monoclinic SnPb5Se6 in P2/m, under biaxial strain of +0.8% in the (010) plane; GFN1-xTB (tight binding); total energy per atom referenced to zero strain: 1.791 meV atom⁻¹; average in-plane stress (tensile positive): 1.398 GPa
fcc Pd; DFT-PBEsol; D(EF): 2.407 states/eV per atom; Fermi velocity averaged over the Fermi surface: 2.715 10⁵ m/s; polycrystalline shear modulus in the Voigt-Reuss-Hill approximation: 53.87 GPa; E_VRH: 148.6 GPa; C11: 246.9 GPa; C12: 184.7 GPa [experiment: shear modulus = 43 GPa (polycrystal, coarse-grained, fully dense), Young's modulus = 115 GPa (fcc, 293 K, static), C11 = 224 GPa (single crystal, 298 K), C12 = 173 GPa (fcc)]